Simulation summary

r2SCAN gives Pt₃SnBi₅ in #157 a volumetric mass density of 12.36 g/cm³, a decomposition energy (negative if stable) of 81 meV per atom, a cohesive energy of 3.76 eV/atom and a DOS at E_F of 0.41 per eV per atom.
r2SCAN predicts that Sr₂Fe₂OSe₂F₂ in #139 has a K_0 of 74 GPa.
r2SCAN gives the (112) surface of SrMg4Ag in Cmcm an E_vac − E_F of 3.35 eV.
r2SCAN gives BaCoO₂ in #152 a modulus of rigidity (G) of 31 GPa and a Young's modulus of elasticity of 83 GPa.
r2SCAN gives Ir₂Hg₂B in #63 a volumetric mass density of 17.40 g/cm³, a decomposition energy (negative if stable) of 209 meV per atom, a cohesive energy of 4.19 eV/atom and a DOS at E_F of 0.30 per eV per atom.
r2SCAN predicts that a (312̄)-oriented surface of Ti₄TaC₄ in #12 (remark: on (31−2), next to Ti) has a dissociation barrier of adsorbed NH₃ (r2SCAN) of 0.75 eV, a r2SCAN saddle-point energy for NH₃ dissociation of -0.274 eV and a r2SCAN final-state (FS) energy of NH₃ split into neighbouring adsorbates of -1.94 eV.
r²SCAN+rVV10 gives Cd₂InBi₅ in #8 a formation enthalpy of 0.10 eV/atom.
r2SCAN predicts that Nd₂Ni₁₂P₇ in #174 (remark: 4f moments left out) has a magnetization M of 0.00 μ_B/atom.
r2SCAN gives a (100)-oriented surface of Ag₈Zn₄MnSc₃F₂₈ in #6 a surface energy γ of 0.54 J/m².
r2SCAN gives Ba2CaMoO6 in Fm-3m a formation enthalpy of -2.96 eV/atom.
r2SCAN gives a (101)-oriented surface of HfIn in #123 an E_vac − E_F of 4.23 eV.
r2SCAN predicts that ordered In₀.₅Ga₀.₅N in #26 has a r2SCAN electronic dielectric constant of 6.72.
r²SCAN+rVV10 gives a (101̄)-oriented surface of ordered In₁.₇₅Al₀.₂₅Se₅ in #8 (remark: may be polar) a surface energy γ of 0.23 J/m².
r2SCAN gives a (331)-oriented surface of RuZn₆ in #225 an E_vac − E_F of 4.12 eV.
r2SCAN predicts that a (001)-oriented surface of Ti₈N₅ in #115 has a surface energy γ of 1.82 J/m².
r²SCAN+rVV10 predicts that ordered LiSn₀.₅Si₀.₅S₂ in #121 has an average volume per atom of 19.6 Å3/atom.
the study of adsorption in HSE06 (starting from r²SCAN's structures) predicts that the (021) surface of TiCu3 in Pmmn has a hybrid-DFT (HSE06) adsorption energy for *S of -2.569 eV.
r2SCAN gives Pd3Pb2S2 in R-3m a formation enthalpy of -0.48 eV/atom.
HSE06 gives MgHfO₃ in #161 a calculated minimum vertical gap between the valence and conduction bands of 6.93 eV, a calculated fundamental gap including spin–orbit effects of 6.89 eV, a volumetric mass density of 7.32 g/cm³ and a decomposition energy (negative if stable) of 29 meV per atom.
r2SCAN gives ZrMoN₂ in #62 a K_0 of 292 GPa.
r²SCAN+rVV10 predicts that SrCa₂CdO₄ in #65 has a volumetric mass density of 5.02 g/cm³, a decomposition energy (negative if stable) of 33 meV per atom and a cohesive energy of 5.09 eV/atom.
r²SCAN+rVV10 predicts that Cs₈Cu₁₆ZrV₇Se₃₂ in #1 has a magnetization M of 0.00 μ_B/atom.
r2SCAN gives a neutral lead vacancy in Ba₂PbO₄ in #55 (under lead-rich conditions) a formation energy of 6.33 eV.
r²SCAN+rVV10 gives ScTaB4 in Immm an average volume per atom of 9.3 Å3/atom.